DFT results

Task: estimate the a mean-field microkinetic model on optB88-vdW//rev-vdW-DF2 (worse than guessing on published processes) result for thermal ALD of Ru on Ru(10-15) from Ru(EtCp)2, then H2O (doses: 10 Pa for 2 s then 100 Pa for 10 s, with 5 s purges) (remark: this model missed its lab check; every site acts as a step edge in the model; the precursor already loosens a ligand as it lands; the model has no sink for the precursor's carbon, so any that stays limits growth; no sign that the precursor is stable).
Answer: atomic layer deposition window, upper temperature (scanned 50–400 °C) 400 °C

Q: What does a mean-field microkinetic model on rev-vdW-DF2 (worse than guessing on published processes) give for thermal ALD of Ir on Ir(111) from Ir(Me-amd)(CO)2, then O2, then H2 (doses: 10 Pa for 2 s then 100 Pa for 10 s then 100 Pa for 10 s, with 5 s purges, Me-amd: N,N'-dimethylacetamidinate) (remark: this model missed its lab check; the model has no sink for the precursor's carbon, so any that stays limits growth; no sign that the precursor is stable; rests on which adsorbates are assumed to crowd each other; the precursor may go on decomposing, so the real window may end far lower; the film may be impure; by-products leave only because the model's crowding weakens their binding; near this end, the outcome rests on a by-product's vapour pressure, which is very unsure)?
A: The atomic layer deposition window, upper temperature (scanned 50–400 °C) is 300 °C.